Li2TbGa (Fm-3m), temperature: 300 by DFT (r2SCAN) => Seebeck coefficient without doping at 300 K on which both models of scattering agree -18 μV/K